Calculated properties

| Formula | Space group | Method | Remark | Enthalpy of mixing ΔH_mix from the I-42d end members CdSiP2 and CdSiAs2 [meV atom⁻¹] |
|---|---|---|---|---|
| Cd2Si2As3P | C2, monoclinic | HISS | doubtful: it includes the strain energy of another functional's geometry | 3.372 |
| CdSiAsP | I212121, orthorhombic | r²SCAN+D4 | doubtful: it includes the strain energy of another functional's geometry | 6.500 |